Simulation summary

PtZr2S4Se2 (P3m1) was studied in DD-r²SCANH, where its calculated lowest direct band-gap energy E_dir equals 1.624 eV. AlKSeTe (I212121) was studied in hybrid DFT (HSE06), where its calculated lowest direct band-gap energy E_dir equals 3.363 eV. Within evGW@r²SCAN, AuRb3C4N4 (R3c) (at the lattice parameters of K3AuC4N4) is found to have a calculated lowest direct band-gap energy E_dir of 7.587 eV. Within DFT (PBEsol), ordered Ga0.75Al0.25P0.25As0.75 (R3m) (under an applied pressure of 4 GPa) is found to have a calculated lowest direct band-gap energy E_dir of 1.219 eV.